| Crystal | Symmetry | Functional | Result |
|---|---|---|---|
| Pb2SCl2 | P-3m1, #164 | r²SCAN+rVV10 | Vzz(Pb) 4.88 ×10²¹ V/m²; Pb-site field-gradient asymmetry parameter 0.00; Vzz(S) -1.06 ×10²¹ V/m²; S-site field-gradient asymmetry parameter 0.00; magnitude of CQ(S) 1.77 MHz; highest-frequency S NQR line 0.887 MHz |
| InAlSe2 | I4/mcm | r²SCAN+rVV10 | Vzz(In) -23.5 ×10²¹ V/m²; In-site field-gradient asymmetry parameter 0.00; magnitude of CQ(In) 439 MHz; highest-frequency In NQR line 73.2 MHz; Vzz(Al) -0.37 ×10²¹ V/m²; Al-site field-gradient asymmetry parameter 0.00 |
| C13H14ClN3O3 | P-1, #2 | r²SCAN+rVV10 | Vzz(Cl) 34.8 ×10²¹ V/m²; Cl-site field-gradient asymmetry parameter 0.12; magnitude of CQ(Cl) 68.8 MHz; highest-frequency Cl NQR line 34.5 MHz |
| C12H15F3N4O2Sn | P-1, #2 | r²SCAN+rVV10 | Vzz(Sn) -1.61 ×10²¹ V/m²; Sn-site field-gradient asymmetry parameter 0.71 |